Calculated properties

Q: What does PBEsol on HSE06 geometries give for substitutional Pd on the Hf site (PdHf) in monoclinic hafnium dioxide (charge +2, spin 1, about C1 symmetry)?
A: The integrated spin density summed over all Hf sites is -0.05 electrons, the integrated spin density summed over all O sites is 1.90 electrons and the integrated spin density summed over all Pd sites is 0.15 electrons.

Task: estimate the HSE06 result for the N-N pair (NO–NO) in indium gallium zinc oxide (P2/m, no. 10) (Ga and Zn ordered in rows, charge +2, spin 1, on the O site with 2 Ga and 2 Zn at a mean 1.99 Å and the O site with 3 In and 1 Zn at a mean 2.12 Å, about C1 symmetry, nucleus: N with 1 N at 1.29 Å, 1 Ga at 2.00 Å and 2 Zn at 2.08 to 2.19 Å, part of the defect, 1.29 Å from the atom with the most spin) (remark: the ground state is unsure).
Answer: a_iso(¹⁴N) 12.8 MHz, ¹⁴N anisotropic hyperfine constant b (A∥ = a + 2b) -9.28 MHz, e²Qq/h (¹⁴N) 1.29 MHz, asymmetry parameter η 0.58, Voronoi atomic spin population ρ 0.684 electrons and PAW-sphere s spin population of the atom 0.017 electrons

Q: What does r2SCAN give for the N-doped Σ5 (210)[001] symmetric tilt grain boundary in bcc W (1.11 solute atoms per nm²) (remark: this method missed its lab check)?
A: The solute segregation energy from its most stable site in bulk W to the most favourable segregation site (negative for exothermic segregation) is -2.95 eV.

Task: estimate the LAK on r2SCAN geometries result for a Ga atom (bonded to 4 O; to 5 O without the defect; 2.24 Å from the defect) at an O vacancy holding one H (charge +1; as H on metal; the missing O was bonded to 3 Ga; nearest metals Ga at 2.0 Å, Ga at 2.1 Å, Ga at 2.2 Å, In at 3.5 Å and In at 3.7 Å) in a-In-Ga-O (cation ratio In:Ga = 1:5) (remark: such values missed their lab check; a learned potential made the glass; the sign means little, as η is near 1).
Answer: C_Q(⁷¹Ga) 19.7 MHz

Q: What does HSE06 give for the Ca-N pair (CaAl–NO) in sapphire (aluminium oxide) (charge -1, spin 1/2, about C1 symmetry, nucleus: Al with 1 N at 1.86 Å and 5 O at 1.87 to 2.01 Å, 1.86 Å from the atom with the most spin) (remark: the isotropic part lacks core polarization)?
A: The ²⁷Al isotropic hyperfine coupling constant is -34.3 MHz and the ²⁷Al dipolar hyperfine coupling b (A_∥ = a_iso + 2b) is 0.78 MHz.

Task: estimate the optB86b-vdW on r2SCAN geometries result for Rh on Al's site in RuAl (Pm-3m) (rich limits set by the pure elements or spontaneous vacancies, ignoring other compounds) (remark: not checked against measurements).
Answer: Rh impurity formation energy in the Ru-rich limit, referenced to bulk Rh 0.91 eV and Rh impurity formation energy in the Al-rich limit, referenced to bulk Rh 2.17 eV

Task: estimate the r2SCAN result for the asymmetric 48.9° grain boundary (1 -4 0)/(-10 -2 7) (Σ51) in fluorite PtAl2.
Answer: largest void radius, taken to atomic centers with no atomic radius subtracted 2.68 Å

Task: estimate the r2SCAN+rVV10 result for a C atom (in CH3O; bonded to 3 H and O) of the adsorbed product of the step MeOH → OMe* + H* (MeOH dissociates at a bond to H) on Ru(0001) slab with an ordered (2×2) overlayer of O adatoms in threefold hcp positions (¼ monolayer) (coverage 0.99 per nm²) (remark: the product may have lower forms).
Answer: interatomic distance between bonded C and H atoms 1.09 Å, interatomic distance between bonded C and O atoms 1.43 Å and height above the topmost non-hydrogen atom of the adsorbate-free surface 1.8 Å

Q: What does r2SCAN give for a Zn atom (bonded to 4 O; 2.92 Å from the defect) at an O vacancy (charge +2; the missing O was bonded to 1 In, 2 Ga and 1 Zn; nearest metals In at 1.9 Å, Ga at 2.2 Å, Zn at 2.2 Å, Ga at 2.3 Å and Zn at 2.9 Å) in amorphous In-Ga-Zn oxide (In:Ga:Zn = 2:1:1) (remark: such values missed their lab check; a learned potential made the glass)?
A: The nuclear quadrupole coupling constant C_Q of ⁶⁷Zn is 22.9 MHz and the electric field gradient asymmetry parameter is 0.60.

Q: What does r2SCAN+rVV10 give for the etch step (*O)SiCl3 + HF(g) → *OH + SiCl3F(g) (HF breaking the last Si-O back bond; once the site has reacted with 2 HCl) on Cl-terminated α-cristobalite SiO2(101) (4.9 Cl nm⁻²) (1.63 nm² cell)?
A: The Si-F distance at the transition state (a bond that the reaction forms) is 1.65 Å, the O-H distance at the transition state (a bond that the reaction forms) is 1.27 Å, the scissile F–H bond length in the transition structure is 2.23 Å, the scissile Si–O bond length in the transition structure is 1.78 Å and the lower-bound value of the transition structure's imaginary frequency is 430 cm^-1.

Task: estimate the LDA on r2SCAN+rVV10 geometries result for a freestanding AlN thin film with (0001) orientation and 7 cation layers derived from the wurtzite structure (P63mc) (2×2 cell, with 3 × (OH⁻ added on the positive face and H⁺ added on the negative face), doped with 1 In for Al per 33 Å² cell, dopants in the outermost cation layer at the polarization's positive face) (remark: not checked against measurements; sensitive to the arrangement of H).
Answer: doping-induced change in the vacuum level difference (positive polar surface minus negative polar surface) 0.05 eV

Q: What does PBEsol on rescaled r2SCAN geometries give for S trapped at a vacancy of Si in RhSi (Pnma) (S next to 6 Rh and 2 Si, including the vacancy's formation, S taken from S2 gas, removed Si referred to the pure element) (remark: not checked against measurements)?
A: The solution energy without ZPE correction is 0.64 eV and the solution energy including r2SCAN zero-point energy is 0.67 eV.